First-principles data

Compound, Space group, Method, Elastic shear modulus [GPa], Young's modulus [GPa], Poisson ratio (ν), Crystallographic density D_x [g/cc], Bulk modulus [GPa], Universal anisotropy factor A_U
Ti4C2O, #12, DFT-r2SCAN, 120, 299, 0.24, 4.85, 191, 0.68
C4H6Cl4Cu4N4, #14, r2SCAN+rVV10, 12.3, 32.9, 0.33, 3.03, 32.3, 0.60
MnPt5P, #123, DFT-r2SCAN, 77.8, 210, 0.35, 16.6, 227, 0.61
ScAg4In, #216, DFT-r2SCAN, 40.6, 107, 0.31, 8.54, 96.1, 0.20
MgZrPd2Ga2, #164, DFT-r2SCAN, 41.3, 110, 0.33, 7.68, 104, 0.78
WRuZn, P4/nmm, DFT-r2SCAN, 110, 284, 0.29, 13.5, 224, 0.32
Nd(OH)2Cl (neodymium hydroxychloride), #11, DFT-r2SCAN, 30.7, 78.6, 0.28, 4.65, 57.2, 1.3
YFe6Ge6, #63, DFT-r2SCAN, 81.6, 202, 0.24, 7.70, 128, 0.28